DFT results

Within optB88-vdW, Sc2InN3 (C2/c) is found to have a calculated bandgap energy of 1.40 eV.